DFT results

At the HSEsol+SOC level, AuAsO₄(1 0 0) surface (I4̄) (9.0 Å thick film) (remark: doubtful: it includes the strain energy of another functional's geometry) shows a surface energy of 0.43 J/m^2.